Relaxed structures from a DFT study of these cases:
- a Si dangling bond (backed by three N) with added F near the interface of Si3N4 on GaN(1-100)
- a Si dangling bond (backed by three N) near the interface of Si3N4 on GaN(1-100)

They can include metastable forms and reference structures, such as a clean host or a free molecule. Learned potentials proposed many of the starting structures, and made any amorphous part.

A periodic cell (FGa80H18N150Si50, charge -1), relaxed in r2SCAN:
299
Lattice="12.7344 0 0 0 10.3688 0 -0.7444 -0.0573 24.4299" pbc="T T T"
Ga 4.683 2.415 0.433
Ga 7.779 2.59 0.444
Ga 10.932 2.43 0.519
N 4.553 4.462 0.543
Ga 1.459 2.508 0.648
N 1.415 9.593 0.63
N 1.283 4.559 0.713
N 7.689 4.606 0.711
N 10.83 9.68 0.694
N 10.819 4.449 0.768
N 4.728 9.687 0.843
Ga 1.262 7.672 0.908
Ga 4.545 7.745 0.912
Ga 10.828 7.717 0.933
Ga 7.704 7.71 0.951
N 7.761 9.648 0.978
N 9.332 1.945 1.546
Ga 12.53 10.325 1.515
N 3.089 1.923 1.592
N 12.534 1.91 1.556
N 6.247 1.987 1.579
Ga 2.948 5.127 1.577
Ga 3.025 10.33 1.628
Ga 9.345 0.008 1.735
Ga 6.097 5.123 1.688
Ga 9.269 5.133 1.748
Ga 12.432 5.135 1.703
Ga 6.209 0.051 1.785
N 2.907 7.078 1.752
N 6.093 7.061 1.834
N 9.27 7.073 1.88
N 12.401 7.091 1.861
Ga 12.517 2.535 3.431
Ga 3.019 2.555 3.436
Ga 6.178 2.569 3.449
Ga 9.335 2.554 3.441
N 2.966 4.509 3.446
N 12.52 9.715 3.425
N 6.124 4.508 3.516
N 12.487 4.486 3.524
N 2.974 9.696 3.471
N 9.301 4.493 3.558
Ga 2.934 7.732 3.562
Ga 6.122 7.75 3.613
Ga 9.304 7.75 3.647
Ga 12.472 7.757 3.624
N 6.162 9.712 3.584
N 9.35 9.712 3.556
N 1.397 1.929 4.367
N 4.588 1.93 4.409
N 7.757 1.932 4.413
N 10.932 1.924 4.394
Ga 1.369 5.138 4.405
Ga 4.531 5.154 4.431
Ga 1.374 10.345 4.376
Ga 4.548 10.348 4.438
Ga 10.958 10.345 4.423
Ga 10.906 5.14 4.466
Ga 7.711 5.153 4.465
N 1.35 7.096 4.484
N 4.519 7.107 4.495
N 7.704 7.104 4.53
N 10.894 7.096 4.539
Ga 7.757 10.353 4.469
Ga 1.387 2.559 6.232
N 1.376 9.702 6.227
Ga 4.572 2.572 6.258
Ga 7.749 2.568 6.269
Ga 10.935 2.554 6.258
N 1.382 4.512 6.257
N 4.552 4.523 6.274
N 7.721 4.515 6.296
N 10.911 4.503 6.301
Ga 1.364 7.742 6.303
Ga 10.904 7.74 6.348
Ga 4.54 7.754 6.318
Ga 7.718 7.75 6.343
N 4.544 9.71 6.269
N 7.751 9.704 6.285
N 10.951 9.698 6.265
Ga 6.148 -0.012 7.165
N -0.196 1.919 7.185
N 2.974 1.936 7.183
N 6.156 1.943 7.21
N 9.345 1.924 7.194
Ga -0.213 5.136 7.196
Ga 9.312 5.142 7.228
Ga 2.966 5.156 7.207
Ga 6.136 5.162 7.226
N 2.951 7.11 7.224
N 6.124 7.116 7.248
N 9.303 7.095 7.248
N 12.511 7.092 7.22
Ga -0.193 10.333 7.187
Ga 2.95 10.349 7.176
Ga 9.353 10.339 7.173
Ga -0.186 2.536 9.048
Ga 2.986 2.587 9.033
N -0.204 4.487 9.031
Ga -0.238 7.726 9.046
Ga 2.957 7.759 9.049
N -0.177 9.682 9.023
N 2.964 9.715 9.008
N 6.155 9.728 8.975
N 9.347 9.681 8.983
Ga 6.166 2.596 9.068
Ga 9.349 2.553 9.051
N 2.989 4.536 9.052
N 6.147 4.539 9.063
N 9.296 4.501 9.065
Ga 9.286 7.727 9.08
Ga 6.133 7.772 9.08
Ga 4.57 0.039 9.872
Ga 7.76 -0.015 9.876
Ga 10.916 5.094 9.949
N 10.893 7.047 9.934
N 1.357 7.095 9.947
Ga 10.939 10.29 9.909
N 1.424 1.911 9.989
N 7.764 1.947 9.996
N 10.954 1.876 9.964
N 4.558 1.998 10.008
Ga 1.383 5.135 9.965
Ga 4.58 5.181 10.024
Ga 7.712 5.158 10.048
N 4.536 7.134 9.989
N 7.696 7.11 10.041
Ga 1.401 10.326 9.995
N 7.766 9.687 11.641
N 4.622 9.788 11.641
N 10.91 4.398 11.748
N 10.953 9.584 11.685
Ga 1.471 2.527 11.84
Ga 10.988 2.456 11.827
N 1.415 4.472 11.783
Ga 10.837 7.643 11.76
Ga 1.308 7.738 11.757
Ga 4.495 7.831 11.797
Ga 7.808 2.602 11.863
Ga 4.572 2.682 11.879
N 4.614 4.628 11.888
N 7.664 4.553 11.905
Ga 7.655 7.764 11.905
N 1.441 9.696 11.852
Ga 6.233 0.053 12.548
N 6.182 1.976 12.649
N -0.297 6.958 12.619
Ga 9.369 10.145 12.626
N -0.083 1.844 12.746
Ga -0.226 4.957 12.712
N 2.864 7.113 12.715
Ga 3.147 -0.018 12.77
N 9.395 1.736 12.78
Ga 9.341 4.962 12.786
Ga 2.946 5.179 12.774
N 9.279 6.944 12.766
Ga -0.221 10.243 12.752
N 6.009 7.381 12.945
N 3.045 1.944 12.981
Ga 6.125 5.315 13.061
H 6.172 2.153 13.656
N 3.849 9.188 14.139
H 11.965 9.885 14.133
Si 2.682 8.002 14.247
N 8.977 9.199 14.212
N -0.303 4.025 14.341
Si -0.283 7.409 14.289
N 9.307 3.887 14.362
N 3.156 4.375 14.428
Si 5.455 8.582 14.389
N 6.385 9.988 14.373
Si 9.596 2.196 14.503
Si -0.083 2.368 14.465
Si 9.289 7.541 14.451
N 1.06 8.45 14.607
Si 2.92 2.683 14.668
N 6.016 5.032 15
N 10.898 7.498 14.959
N 11.18 1.77 15.117
Si 7.891 10.049 15.19
N 1.416 2.137 15.403
N 0.326 6.258 15.375
Si 4.469 4.466 15.543
N 8.429 6.331 15.497
H 11.175 0.865 15.573
N 8.599 1.239 15.61
N 2.894 7.191 15.718
N 4.282 2.695 15.808
Si -0.342 4.812 15.843
N 5.569 7.609 15.785
Si 9.188 4.687 15.851
H 10.956 7.286 15.95
Si 6.761 6.34 16.055
Si 1.278 7.425 16.087
H 7.33 3.529 16.479
N 10.793 4.837 16.499
N 7.694 9.048 16.547
H 6.707 8.893 16.729
Si 4.19 7.184 16.759
N 8.27 3.564 16.874
N 2.286 0.124 16.971
N 4.275 5.418 17.002
H 1.591 4.884 17.131
Si 1.65 1.725 17.168
N 0.649 4.519 17.243
Si 8.68 1.89 17.286
Si 4.458 2.239 17.466
N 0.755 7.991 17.538
H 9.928 9.756 17.513
Si 1.04 9.692 17.784
N 6.631 6.266 17.913
Si 8.567 9.47 17.937
N 12.027 9.939 17.897
N 4.854 0.643 17.993
N 2.875 2.525 18.149
Si 10.883 5.322 18.111
N 5.646 3.322 18.228
N 3.848 8.111 18.183
N 7.8 0.684 18.276
N 0.243 2.008 18.267
N 10.131 2.125 18.261
Si 5.376 5.106 18.267
N 10.912 7.009 18.271
Si 12.054 8.218 18.444
Si 3.464 9.9 18.477
Si 11.521 1.04 18.687
Si 0.385 3.696 18.73
H 2.336 6.159 18.807
Si 6.264 0.307 18.995
N 9.347 5.117 18.961
N 8.538 8.074 18.953
Si 6.933 7.525 19.247
N 1.876 9.796 19.243
N 11.591 4.219 19.251
N 6.177 9.023 19.313
Si 9.972 3.513 19.404
Si 9.573 6.817 19.384
Si 3.393 6.955 19.428
N 4.73 5.801 19.733
Si 5.839 2.77 19.883
Si 2.778 2.858 19.87
N 1.583 4.152 19.932
H 7.504 4.419 19.924
H 5.377 8.94 19.929
N -0.258 8.31 20.083
F 4.022 10.058 20.102
N 11.028 0.444 20.349
N 6.183 1.208 20.502
N 4.343 3.196 20.513
Si 1.375 8.84 20.51
N 6.949 3.886 20.599
N 2.696 7.728 20.814
N 9.438 2.825 20.922
H 12.062 3.324 20.943
N 2.075 1.784 20.98
N 9.961 6.846 21.02
N 6.875 7.226 20.974
Si 4.78 4.739 21.123
H 2.616 0.961 21.198
H 10.679 6.149 21.238
Si 11.818 9.479 21.162
H 6.904 6.26 21.263
Si 10.597 1.692 21.544
Si 1.746 4.942 21.485
N 12.072 2.518 21.559
N 0.641 9.706 21.826
Si 8.015 3.234 21.871
N 3.346 5.121 21.903
Si 0.936 2.281 22.141
Si 5.899 1.013 22.267
N 1.148 6.337 22.405
Si 9.753 7.803 22.386
Si 6.909 8.261 22.419
H 11.54 3.868 22.473
Si 2.578 7.443 22.515
N 10.939 9.039 22.537
N 8.486 9.015 22.639
N 1.195 3.869 22.674
N 5.578 4.828 22.704
N 5.735 9.589 22.666
N 7.118 2.106 22.916
N 8.443 4.592 22.869
N 11.435 4.81 22.882
N 2.67 9.169 23.108
N 10.118 1.306 23.191
N 4.433 1.257 23.294
Si 0.315 5.144 23.438
Si 4.067 5.273 23.435
Si 1.185 10.044 23.379
Si 9.802 10.006 23.381
Si 6.987 5.327 23.526
Si 4.173 9.926 23.504
N 0.985 1.351 23.556
Si 9.939 5.142 23.591
N 6.873 7.026 23.637
N 9.874 6.805 23.742
N 3.729 6.908 23.666
H -0.008 6.823 24.087
H 6.952 9.848 24.421

A periodic cell (FGa80H18N150Si50, charge -1), relaxed in r2SCAN:
299
Lattice="12.7344 0 0 0 10.3688 0 -0.7444 -0.0573 24.4299" pbc="T T T"
H 7.677 9.916 0.002
Ga 4.672 2.428 0.439
Ga 7.769 2.6 0.439
Ga 10.921 2.423 0.522
N 4.546 4.472 0.546
N 1.404 9.589 0.64
Ga 1.443 2.517 0.673
N 1.279 4.567 0.72
N 7.688 4.62 0.701
N 10.821 9.674 0.695
N 10.814 4.442 0.775
Ga 1.257 7.672 0.917
Ga 4.543 7.746 0.898
Ga 10.819 7.717 0.946
N 4.719 9.693 0.859
Ga 7.699 7.713 0.95
N 7.755 9.651 0.986
N 9.321 1.947 1.546
Ga 12.52 10.325 1.519
N 3.081 1.928 1.598
N 12.52 1.91 1.567
N 6.24 1.994 1.578
Ga 2.946 5.131 1.58
Ga 3.018 10.334 1.637
Ga 9.339 0.011 1.736
Ga 6.098 5.13 1.681
Ga 9.261 5.135 1.747
Ga 12.425 5.133 1.707
N 2.907 7.082 1.746
Ga 6.207 0.057 1.793
N 6.085 7.067 1.83
N 9.259 7.075 1.888
N 12.399 7.09 1.864
Ga 12.512 2.539 3.438
Ga 3.018 2.561 3.44
Ga 6.176 2.576 3.447
Ga 9.332 2.558 3.44
N 2.967 4.515 3.447
N 12.518 9.717 3.429
N 6.125 4.515 3.511
N 12.486 4.489 3.528
N 2.973 9.7 3.476
N 9.3 4.497 3.559
Ga 2.936 7.737 3.561
Ga 6.12 7.755 3.611
Ga 12.472 7.761 3.627
N 6.161 9.717 3.589
N 9.349 9.717 3.558
Ga 9.3 7.756 3.651
N 1.396 1.934 4.367
N 4.588 1.936 4.408
N 7.754 1.938 4.41
N 10.928 1.928 4.395
Ga 1.37 5.143 4.404
Ga 4.533 5.16 4.428
Ga 1.373 10.35 4.378
Ga 10.956 10.35 4.424
Ga 4.548 10.354 4.44
Ga 7.756 -0.01 4.47
Ga 10.904 5.146 4.465
Ga 7.71 5.16 4.463
N 1.352 7.102 4.483
N 4.518 7.113 4.495
N 7.7 7.11 4.532
N 10.893 7.101 4.539
Ga 1.393 2.566 6.229
N 1.383 9.708 6.227
Ga 4.577 2.579 6.256
Ga 7.75 2.575 6.264
Ga 10.936 2.561 6.255
N 1.388 4.518 6.254
N 4.557 4.529 6.27
N 7.724 4.521 6.293
N 10.915 4.51 6.299
Ga 1.371 7.749 6.303
Ga 10.909 7.747 6.348
Ga 4.543 7.761 6.318
Ga 7.72 7.757 6.344
N 4.548 9.716 6.269
N 7.754 9.711 6.285
N 10.956 9.704 6.265
Ga 2.958 -0.013 7.179
Ga 6.151 -0.005 7.164
N -0.191 1.925 7.176
N 2.98 1.942 7.18
N 6.159 1.949 7.206
N 9.347 1.93 7.187
Ga -0.207 5.144 7.189
Ga 2.972 5.164 7.203
Ga 6.141 5.17 7.222
Ga 9.315 5.151 7.223
N -0.217 7.1 7.22
N 2.955 7.117 7.227
N 6.127 7.123 7.249
N 9.308 7.104 7.247
Ga -0.185 10.341 7.183
Ga 9.357 10.346 7.17
Ga -0.176 2.546 9.036
Ga 2.998 2.594 9.028
Ga 9.353 2.563 9.04
N -0.193 4.497 9.021
N 3 4.543 9.047
Ga -0.225 7.736 9.046
N -0.161 9.691 9.016
N 2.979 9.722 9.011
N 6.161 9.734 8.973
N 9.355 9.691 8.979
Ga 6.172 2.604 9.063
N 6.155 4.546 9.057
N 9.303 4.511 9.057
Ga 9.296 7.737 9.08
Ga 2.968 7.767 9.053
Ga 6.143 7.779 9.082
Ga 4.585 0.043 9.881
Ga 7.764 -0.006 9.87
N 10.961 1.886 9.942
Ga 10.926 5.109 9.933
N 10.907 7.06 9.935
Ga 10.954 10.3 9.894
N 1.434 1.918 9.975
N 4.568 2.002 10.008
N 7.77 1.956 9.986
Ga 1.393 5.146 9.954
Ga 4.59 5.188 10.018
Ga 7.72 5.168 10.04
N 1.368 7.105 9.954
N 4.546 7.141 9.994
N 7.707 7.118 10.039
Ga 1.416 10.332 9.992
N 7.775 9.696 11.63
N 10.926 4.416 11.726
N 10.98 9.596 11.667
N 4.646 9.794 11.654
Ga 1.482 2.538 11.817
Ga 10.992 2.475 11.795
N 1.427 4.483 11.77
Ga 1.325 7.747 11.767
Ga 10.857 7.656 11.765
Ga 4.517 7.837 11.805
Ga 7.817 2.61 11.852
Ga 4.587 2.683 11.877
N 4.627 4.629 11.879
N 7.675 4.561 11.894
Ga 7.677 7.773 11.907
N 1.463 9.703 11.853
Ga 6.261 0.051 12.579
N -0.277 6.973 12.641
Ga 9.388 10.165 12.588
N 9.409 1.753 12.746
N -0.081 1.859 12.706
N 6.197 1.978 12.655
Ga -0.218 4.976 12.692
N 2.882 7.123 12.729
Ga -0.207 10.255 12.732
Ga 3.168 -0.024 12.777
Ga 9.357 4.982 12.765
Ga 2.959 5.189 12.753
N 9.301 6.957 12.767
N 6.031 7.377 12.945
N 3.049 1.943 12.97
Ga 6.142 5.318 13.046
H 6.202 2.171 13.659
H 12.028 9.889 14.127
N 3.882 9.186 14.158
N 9.04 9.227 14.166
N 9.346 3.902 14.325
N -0.297 4.048 14.318
Si -0.264 7.4 14.321
Si 2.709 8.003 14.27
Si -0.099 2.388 14.408
N 3.162 4.374 14.401
Si 5.494 8.576 14.409
N 6.447 9.961 14.4
Si 9.609 2.21 14.472
Si 9.31 7.569 14.458
Si 2.901 2.688 14.636
N 1.085 8.436 14.642
N 6.024 5 14.981
N 10.915 7.488 14.983
N 11.191 1.779 15.079
Si 7.985 10.057 15.202
N 1.389 2.156 15.348
N 0.344 6.248 15.421
H 11.183 0.873 15.533
Si 4.475 4.441 15.512
N 8.445 6.322 15.472
N 8.623 1.272 15.573
N 2.923 7.186 15.743
N 4.229 2.696 15.81
Si 9.213 4.695 15.815
Si -0.32 4.788 15.843
N 5.617 7.574 15.791
H 10.958 7.272 15.973
Si 6.793 6.288 16.056
Si 1.306 7.415 16.115
H 7.347 3.558 16.349
N 10.816 4.801 16.496
N 7.898 9.033 16.534
H 6.933 8.72 16.583
Si 4.244 7.075 16.736
N 8.257 3.611 16.808
N 2.163 0.187 16.952
N 4.268 5.333 16.987
Si 1.497 1.76 17.097
N 0.709 4.398 17.219
H 1.603 4.877 17.164
Si 8.618 1.933 17.251
Si 4.483 2.263 17.436
N 0.776 7.97 17.573
Si 0.988 9.673 17.772
N 4.803 0.669 17.917
N 6.617 6.222 17.907
N 11.968 9.884 17.869
Si 10.863 5.261 18.116
H 9.663 9.89 18.143
N 7.616 0.898 18.166
N 0.16 1.979 18.242
N 5.622 3.318 18.231
N 4.015 7.915 18.216
Si 8.245 9.461 18.161
N 10.08 2.108 18.25
N 2.861 2.238 18.277
Si 5.379 5.076 18.269
N 10.939 6.93 18.316
H 4.85 8.485 18.419
Si 12.033 8.177 18.453
Si 3.195 0.253 18.554
Si 11.417 0.976 18.661
Si 0.361 3.648 18.74
H 2.342 6.179 18.833
N 6.493 9.083 18.807
Si 6.187 0.324 18.913
N 9.333 5.041 18.965
N 8.563 7.927 19.066
Si 6.934 7.526 19.245
N 1.804 9.873 19.24
N 11.584 4.179 19.266
Si 9.953 3.459 19.407
Si 9.597 6.716 19.444
Si 3.435 6.895 19.49
N 4.734 5.706 19.77
Si 5.87 2.707 19.865
N 1.593 4.12 19.919
Si 2.774 2.832 19.963
H 7.446 4.459 19.981
F 3.927 0.03 20.062
N -0.241 8.312 20.082
N 11.022 0.431 20.362
N 6.194 1.144 20.498
N 4.364 3.1 20.528
Si 1.385 8.868 20.505
N 6.915 3.857 20.616
N 2.734 7.773 20.815
N 9.417 2.793 20.931
H 12.026 3.317 20.951
N 6.672 7.354 20.969
N 2.059 1.783 21.071
Si 4.807 4.63 21.148
N 9.996 6.755 21.075
H 5.979 6.672 21.226
Si 11.815 9.466 21.165
H 10.706 6.066 21.338
H 2.681 1.071 21.425
Si 1.745 4.929 21.491
Si 10.579 1.671 21.551
N 12.04 2.52 21.579
N 0.637 9.696 21.84
Si 8.004 3.221 21.879
N 3.352 5.034 21.901
Si 0.885 2.294 22.185
Si 5.876 1.013 22.266
N 1.168 6.343 22.392
Si 9.752 7.772 22.389
Si 6.888 8.304 22.431
H 11.533 3.885 22.483
Si 2.568 7.483 22.518
N 10.936 9.013 22.54
N 8.485 9 22.615
N 1.158 3.884 22.683
N 5.575 4.828 22.717
N 5.726 9.622 22.727
N 7.098 2.102 22.918
N 8.44 4.581 22.869
N 11.428 4.826 22.894
N 2.661 9.188 23.129
N 10.108 1.286 23.199
N 4.395 1.281 23.292
Si 0.306 5.172 23.445
Si 4.056 5.268 23.429
Si 9.797 9.985 23.378
Si 1.165 10.05 23.394
Si 6.994 5.348 23.504
Si 4.162 9.951 23.531
N 0.94 1.352 23.585
Si 9.927 5.138 23.602
N 3.721 6.907 23.643
N 6.854 7.044 23.629
N 9.849 6.799 23.766
H -0.01 6.811 24.09

A periodic cell (FGa80H18N150Si50, net moment 1 μB), relaxed in r2SCAN:
299
Lattice="12.7344 0 0 0 10.3688 0 -0.7444 -0.0573 24.4299" pbc="T T T"
H 7.721 9.896 0.018
Ga 4.668 2.402 0.452
Ga 7.774 2.564 0.465
N 4.537 4.451 0.524
Ga 10.911 2.399 0.622
N 1.416 9.585 0.64
Ga 1.457 2.5 0.688
N 1.281 4.542 0.683
N 7.674 4.581 0.707
N 10.812 4.402 0.791
N 10.819 9.63 0.805
Ga 1.261 7.662 0.917
Ga 4.534 7.728 0.922
N 4.72 9.669 0.854
Ga 7.701 7.687 0.974
Ga 10.818 7.673 0.993
N 7.756 9.627 1.001
N 3.091 1.913 1.624
N 9.299 1.923 1.608
N 12.544 1.885 1.598
N 6.235 1.97 1.585
Ga 2.936 5.114 1.576
Ga 12.531 10.3 1.563
Ga 6.085 5.107 1.688
Ga 12.439 5.104 1.705
Ga 3.024 10.323 1.653
Ga 6.203 0.034 1.799
Ga 9.256 5.107 1.762
N 6.08 7.043 1.839
N 2.9 7.064 1.759
Ga 9.327 10.357 1.794
N 9.249 7.041 1.918
N 12.415 7.06 1.87
N 2.965 4.5 3.445
Ga 3.022 2.547 3.46
Ga 9.324 2.54 3.482
Ga 12.523 2.52 3.464
Ga 6.175 2.556 3.459
N 6.121 4.495 3.515
N 12.491 4.471 3.53
N 2.975 9.682 3.486
N 12.527 9.693 3.456
N 9.297 4.478 3.574
Ga 2.933 7.719 3.573
Ga 6.118 7.736 3.621
Ga 12.477 7.737 3.638
N 6.159 9.698 3.594
N 9.341 9.691 3.6
Ga 9.296 7.733 3.677
N 1.403 1.917 4.388
N 4.591 1.919 4.421
N 7.745 1.919 4.434
N 10.932 1.909 4.412
Ga 1.371 5.128 4.412
Ga 4.53 5.145 4.432
Ga 1.379 10.334 4.397
Ga 4.549 10.338 4.449
Ga 10.959 10.33 4.444
Ga 7.707 5.143 4.473
Ga 10.907 5.128 4.471
N 1.353 7.083 4.494
N 4.517 7.096 4.501
N 7.693 7.09 4.545
N 10.897 7.082 4.547
Ga 7.747 10.342 4.491
Ga 1.394 2.555 6.243
N 1.383 9.695 6.242
Ga 10.94 2.548 6.269
Ga 4.58 2.567 6.264
Ga 7.751 2.563 6.279
N 1.388 4.506 6.263
N 4.558 4.517 6.275
N 7.727 4.508 6.303
N 10.918 4.497 6.308
Ga 1.369 7.737 6.31
Ga 4.544 7.749 6.321
N 4.55 9.703 6.277
N 7.752 9.696 6.302
N 10.957 9.69 6.281
Ga 7.718 7.744 6.352
Ga 10.91 7.733 6.354
Ga 6.152 -0.015 7.172
N -0.19 1.915 7.192
N 2.983 1.932 7.186
N 6.161 1.938 7.215
N 9.349 1.92 7.201
Ga -0.207 5.134 7.198
Ga 9.318 5.14 7.23
Ga 2.972 5.155 7.205
Ga 6.143 5.16 7.224
N -0.219 7.088 7.225
N 2.956 7.107 7.227
Ga -0.186 10.331 7.193
Ga 2.959 10.347 7.18
Ga 9.357 10.336 7.178
N 6.126 7.112 7.253
N 9.307 7.092 7.251
Ga -0.176 2.543 9.045
Ga 3.001 2.592 9.025
Ga 9.359 2.559 9.05
N -0.194 4.493 9.035
Ga -0.23 7.732 9.043
Ga 2.967 7.764 9.044
N -0.167 9.687 9.029
N 2.977 9.718 9.012
N 6.167 9.728 8.98
N 9.356 9.684 8.988
Ga 6.183 2.599 9.06
N 3.001 4.539 9.053
N 6.164 4.541 9.061
N 9.309 4.505 9.07
Ga 9.294 7.731 9.077
Ga 6.144 7.776 9.077
Ga 4.584 0.042 9.867
Ga 7.77 -0.009 9.873
Ga 10.928 5.105 9.948
N 1.367 7.102 9.941
N 10.902 7.056 9.933
Ga 10.948 10.301 9.902
N 1.437 1.92 9.979
N 10.964 1.886 9.964
N 4.577 1.999 9.992
N 7.778 1.953 9.998
Ga 1.394 5.144 9.958
Ga 4.596 5.19 10.005
Ga 7.726 5.164 10.044
N 4.546 7.139 9.982
N 7.705 7.114 10.041
Ga 1.414 10.336 9.985
N 7.778 9.698 11.641
N 4.644 9.791 11.637
Ga 10.844 7.663 11.749
Ga 1.319 7.756 11.738
N 10.964 9.603 11.681
Ga 1.492 2.545 11.813
Ga 11.001 2.478 11.813
Ga 4.611 2.694 11.836
N 10.931 4.42 11.755
N 1.431 4.49 11.785
Ga 4.512 7.837 11.779
N 1.458 9.713 11.846
Ga 7.828 2.612 11.856
N 4.644 4.641 11.868
N 7.687 4.563 11.908
Ga 7.669 7.775 11.895
Ga 6.249 0.066 12.546
N 6.204 1.987 12.642
N -0.285 6.996 12.613
Ga 9.379 10.165 12.614
Ga 3.168 -0.016 12.749
N -0.066 1.872 12.726
Ga -0.207 4.991 12.713
Ga 2.977 5.199 12.743
N 2.874 7.129 12.7
Ga -0.206 10.267 12.726
N 9.414 1.756 12.782
Ga 9.361 4.98 12.787
N 9.29 6.963 12.768
N 3.096 1.953 12.916
N 6.022 7.388 12.939
Ga 6.149 5.32 13.042
H 6.185 2.173 13.647
N 3.868 9.195 14.14
H 11.975 9.891 14.105
Si 2.691 8.016 14.224
N 8.989 9.229 14.208
Si -0.281 7.483 14.27
Si -0.059 2.406 14.426
N 9.339 3.907 14.374
N -0.288 4.064 14.357
N 3.229 4.377 14.385
Si 9.3 7.572 14.445
Si 5.476 8.578 14.362
N 6.394 9.993 14.376
Si 9.617 2.217 14.497
Si 3 2.688 14.566
N 1.082 8.506 14.602
N 6.058 5.026 14.994
N 10.904 7.553 14.959
N 11.214 1.774 15.105
Si 7.9 10.065 15.187
N 1.501 2.155 15.264
H 11.218 0.793 15.372
N 0.313 6.332 15.353
Si 4.515 4.45 15.516
N 8.451 6.353 15.499
N 8.6 1.262 15.605
N 2.888 7.177 15.688
N 4.326 2.669 15.776
Si -0.339 4.889 15.835
N 5.595 7.6 15.763
Si 9.206 4.712 15.858
H 10.97 7.289 15.935
Si 6.789 6.335 16.044
Si 1.281 7.478 16.075
H 7.328 3.581 16.426
N 10.803 4.879 16.521
N 7.723 9.076 16.559
Si 4.207 7.138 16.691
H 6.746 8.836 16.701
N 2.3 0.109 16.834
N 8.247 3.602 16.87
Si 1.753 1.785 16.969
N 4.284 5.392 16.978
H 1.586 5.135 17.15
N 0.661 4.731 17.246
Si 8.632 1.918 17.261
Si 4.478 2.252 17.448
N 0.801 8.043 17.56
H 9.938 9.773 17.621
N 12.067 10.008 17.722
N 0.311 2.179 17.819
Si 1.065 9.754 17.764
N 6.628 6.269 17.91
N 4.818 0.606 18.014
Si 8.562 9.482 17.975
N 2.896 2.521 18.094
Si 10.907 5.334 18.149
N 3.85 8.116 18.084
Si 3.453 9.861 18.086
Si 11.643 1.261 18.189
N 10.116 2.134 18.182
N 5.647 3.306 18.235
N 7.76 0.7 18.302
Si 5.379 5.108 18.256
N 10.933 7.038 18.329
Si 12.058 8.285 18.413
Si 0.44 3.758 18.622
H 2.324 6.213 18.829
Si 6.235 0.285 19.025
N 9.396 5.116 19.035
N 8.493 8.074 18.973
N 11.629 4.15 19.218
N 2.063 9.898 19.194
Si 6.892 7.516 19.281
Si 10.015 3.475 19.446
Si 9.575 6.843 19.43
Si 3.397 7.016 19.405
N 6.074 9.013 19.398
F 11.995 1.185 19.744
N 4.733 5.85 19.708
Si 2.759 2.864 19.83
Si 5.8 2.77 19.903
N 1.597 4.162 19.861
H 7.522 4.342 19.892
N -0.22 8.486 20.035
H 5.369 8.941 20.128
N 6.021 1.172 20.507
N 4.305 3.244 20.492
Si 1.423 8.99 20.484
N 6.962 3.835 20.582
N 2.752 7.858 20.784
N 10.483 0.057 20.958
N 2.03 1.813 20.957
N 9.446 2.767 20.956
H 11.98 3.059 20.993
N 6.892 7.215 21.005
Si 4.739 4.787 21.105
N 10.015 6.912 21.056
H 2.601 1.029 21.241
H 6.964 6.249 21.287
H 10.704 6.181 21.269
Si 11.789 9.375 21.339
Si 1.71 4.958 21.428
Si 10.48 1.597 21.759
N 11.977 2.399 21.768
N 0.635 9.762 21.843
Si 8.006 3.212 21.874
N 3.308 5.191 21.868
Si 0.907 2.272 22.18
Si 5.874 0.998 22.298
N 1.11 6.372 22.318
H 11.52 3.864 22.49
Si 2.57 7.447 22.477
Si 9.754 7.755 22.491
Si 6.926 8.245 22.459
N 1.147 3.894 22.602
N 5.547 4.837 22.677
N 8.513 8.981 22.718
N 5.73 9.57 22.666
N 11.031 8.887 22.803
N 7.097 2.09 22.909
N 8.421 4.569 22.865
N 11.405 4.825 22.862
N 2.67 9.175 23.093
N 4.419 1.24 23.305
N 10.019 1.274 23.394
Si 0.289 5.17 23.403
Si 4.036 5.277 23.423
Si 1.207 10.058 23.413
Si 6.965 5.306 23.527
Si 4.17 9.908 23.528
Si 9.818 9.945 23.507
N 1.082 1.369 23.599
Si 9.917 5.088 23.619
N 3.685 6.906 23.666
N 6.848 7.004 23.657
N 9.797 6.734 23.82
H 0.018 6.774 24.094
